Within PET-OMat-S (machine-learned potential), Ag2B [P-3m1] is found to have a volume of 14.2 Å³ per atom.

Ga4AlP5 [Imm2] was studied in PET-OMat-S (machine-learned potential), where its volume equals 20.9 Å³ per atom.

VP4 (vanadium tetraphosphide) [C2/c] was studied in HSE06 hybrid DFT, where its volume equals 15.3 Å³ per atom.

Within PET-OMat-S (machine-learned potential), Cr5NiPt2N2 [I4/mmm] is found to have a volume of 11.6 Å³ per atom.